compound	space group	method	second-order elastic constant C13 [GPa]	second-order elastic constant C33 [GPa]	second-order elastic constant C44 [GPa]	Voigt-Reuss-Hill Poisson ratio ν_VRH
CTi₂	P3̄m1	r2SCAN meta-GGA	44.42	275.1	19.42	0.323